Calculated properties

At the rVV10 level, tetragonal SnPb7Se8 in P4/mmm, tetragonal (remark: doubtful: it includes the strain energy of another functional's geometry) shows a heat of formation of -0.55 eV per atom.
At the MS0 level, tetragonal TiZnAg2S4 in I-4, tetragonal (remark: doubtful: it includes the strain energy of another functional's geometry) shows a heat of formation of -0.70 eV per atom.
According to DFT-r2SCAN, monoclinic CdSbO2F in P21/m, monoclinic (remark: doubtful: it includes the strain energy of another functional's geometry) has a heat of formation of -1.75 eV per atom.
At the PET-OMAD-S (machine-learned potential) level, L10 ZnPd in P4/mmm, tetragonal shows a heat of formation of -0.58 eV per atom.
At the rev-vdW-DF2 level, rhombohedral ordered Cd0.5Hg0.5S0.5Te0.5 in R3m, rhombohedral shows a heat of formation of -0.38 eV per atom.
At the DFT-HSE06 level, rhombohedral Hg3Sn2Se2Te3 in R3m, rhombohedral (remark: doubtful: it includes the strain energy of another functional's geometry) shows a heat of formation of -0.18 eV per atom.
At the DFT-HSE06 level, tetragonal In4NPSb2 in I-4, tetragonal shows a heat of formation of -0.07 eV per atom.
At the rev-vdW-DF2 level, Cs2V2TeSSe4 in P1 shows a heat of formation of -0.86 eV per atom.
At the DFT-PBEsol level, orthorhombic SnZnAsSb in I212121, orthorhombic shows a heat of formation of -0.06 eV per atom.
According to DFT-HSE06, FeAu in P4/nmm has a heat of formation of -0.03 eV per atom.
According to DFT-PBEsol, hexagonal Cd4PdSr in P-6m2, hexagonal has a heat of formation of -0.33 eV per atom.
According to RPA@r2SCAN, SrTiF6 in R-3m has a heat of formation of -3.75 eV per atom.
At the MACE-MPA-0 (machine-learned potential) level, Ag2HgGeTeSSe2 in P1 shows a heat of formation of -0.20 eV per atom.
At the vdW-DF2 level, cubic AlCo2Si in Fm-3m, cubic shows a heat of formation of -0.37 eV per atom.
According to DFT (LDA), orthorhombic HgSnSe2 in Pmmn, orthorhombic (remark: doubtful: it includes the strain energy of another functional's geometry) has a heat of formation of -0.19 eV per atom.
According to PET-MAD-S 1.6 (machine-learned potential), monoclinic Mg2BN2Cl in C2/c, monoclinic has a heat of formation of -1.40 eV per atom.
According to r2SCAN+D4+SOC, rhombohedral In4ZnSb4S in R3m, rhombohedral (remark: doubtful: it includes the strain energy of another functional's geometry) has a heat of formation of -0.27 eV per atom.
At the rSCAN level, Zr6PtSi2 in P-62m shows a heat of formation of -0.76 eV per atom.
According to DFT-PBEsol, Mg2Be3STe4 in R3m has a heat of formation of -0.51 eV per atom.
At the rVV10 level, trigonal Pb2NH in P-3m1, trigonal shows a heat of formation of 0.51 eV per atom.
At the SCAN level, tetragonal CdRb2GeS4 in I-4, tetragonal shows a heat of formation of -1.00 eV per atom.
At the OFR2 level, tetragonal TaAsP in P4/nmm, tetragonal (remark: doubtful: it includes the strain energy of another functional's geometry) shows a heat of formation of -0.45 eV per atom.
According to DFT-r2SCAN, rhombohedral B2Ga2Al3As7 in R3m, rhombohedral has a heat of formation of -0.25 eV per atom.
According to PBEsol+D3(BJ), tetragonal CuLa2LiO2Se2 in P-4m2, tetragonal has a heat of formation of -2.34 eV per atom.